Simulation summary

[r2SCAN+rVV10] Rb3InS3 (space group C2/m), at 300 K: wavenumber below which vibrational modes carry 50% of the heat current = 23 cm-1, wavenumber below which vibrational modes carry 90% of the heat current = 83 cm-1
[HSE06+SOC] chalcopyrite AgInS2 (space group I-42d): intrinsic charge-carrier density (ni, 900 K) = 3.6e+15 cm^-3
[r2SCAN and r2SCAN+rVV10] Mo1 S4 W1 (space group Amm2) (remark: signs depend on the cell's orientation): r13 Pockels coefficient = -0.38 pm/V, r51 Pockels coefficient = -0.38 pm/V, r33 Pockels coefficient = 0.32 pm/V, r23 Pockels coefficient = 0.30 pm/V, r42 Pockels coefficient = 0.11 pm/V
[DFT-r2SCAN] BaSrMnCu2As2O2 (space group I4mm) (remark: has imaginary modes): softest phonon mode frequency (negative if unstable) = -174 cm-1, phonon cutoff frequency = 433 cm-1
[HSE06+SOC] Cu1 Ga1 O3 S1 Sr2 (space group P4/nmm), valence-band holes: thermoelectric power (TEP) at 900 K with doping of 1e+18 per cubic centimetre = 688 uV/K, thermoelectric power (TEP) at 900 K with doping of 1e+19 per cubic centimetre = 489 uV/K, thermoelectric power (TEP) at 900 K with doping of 1e+20 per cubic centimetre = 291 uV/K, thermoelectric power (TEP) at 900 K with doping of 1e+21 per cubic centimetre = 100 uV/K
[DFT-r2SCAN] B4 Y1 (space group P4/mbm): vibrational Helmholtz free energy at 50 K = 105 meV per atom, vibrational Helmholtz free energy at 100 K = 105 meV per atom, vibrational Helmholtz free energy at 200 K = 100 meV per atom, vibrational Helmholtz free energy at 298 K = 91 meV per atom, vibrational Helmholtz free energy at 600 K = 33 meV per atom, vibrational Helmholtz free energy at 1000 K = -92 meV per atom
[r2SCAN+U and HSE06] Na2CrCl4 (space group P21/c): total (electronic + ionic) dielectric constant = 7
[DFT-r2SCAN] PdB2O4 (space group I-42d) (remark: signs depend on the cell's orientation): SHG coefficient d14 = -0.38 pm/V
[DFT-r2SCAN] V2Cr2C3 (space group C2/m): distance between the nearest chromium and carbon atoms = 1.96 angstrom, distance between the nearest vanadium and carbon atoms = 1.99 angstrom
[DFT-r2SCAN] Al1 Ba2 O6 Sb1 (space group Fm3̄m): total (electronic + ionic) dielectric constant = 16
[r2SCAN+SOC] In1 O3 Sc1 (space group R3̄), free carriers (electrons): thermoelectric power (TEP) at 300 K with doping of 1e+18 per cubic centimetre = -395 uV/K, thermoelectric power (TEP) at 300 K with doping of 1e+19 per cubic centimetre = -205 uV/K, thermoelectric power (TEP) at 300 K with doping of 1e+20 per cubic centimetre = -65 uV/K
[r2SCAN+SOC] Ag2 Ga2 S1 Se3 (space group C2) (remark: The undoped crystal's own electrons and holes change the coefficient by 10 μV/K or more up to 10¹⁸ per cm³ at 900 K, and the second set's often at heavier doping and lower temperature too. Those values hang on the gap, and on giving electrons and holes the same relaxation time. r2SCAN usually makes a gap too narrow. HSE06 gives these bands a gap of 1.61 eV): intrinsic thermopower at 600 K with a scattering rate proportional to the density of states = -868 uV/K, intrinsic thermopower at 900 K with a scattering rate proportional to the density of states = -563 uV/K
[r2SCAN+SOC] Ge1 Li2 O4 Zn1 (space group Pmn2₁), valence-band holes: peak thermoelectric power factor per relaxation time at 300 K = 18 ×10¹⁰ W/(m K² s), peak thermoelectric power factor per relaxation time at 600 K = 24 ×10¹⁰ W/(m K² s), peak thermoelectric power factor per relaxation time at 900 K = 24 ×10¹⁰ W/(m K² s)
[r2SCAN and r2SCAN+rVV10] DyCo(CN)6·4H2O (space group Cmcm): total (electronic + ionic) dielectric constant = 5
[r2SCAN+SOC] O7 Ti2 Y2 (space group Cmc2₁), valence-band holes (remark: The holes are so heavy that they may hop rather than move in bands, which the calculation assumes): peak thermoelectric power factor per relaxation time at 300 K = 13 ×10¹⁰ W/(m K² s), peak thermoelectric power factor per relaxation time at 600 K = 13 ×10¹⁰ W/(m K² s), peak thermoelectric power factor per relaxation time at 900 K = 12 ×10¹⁰ W/(m K² s)
[HSE06+SOC] As1 Rh1 S1 (space group Pca2₁), free carriers (electrons): maximum PF/τ at 300 K with a Seebeck coefficient of at least 100 μV/K in magnitude = 18 ×10¹⁰ W/(m K² s)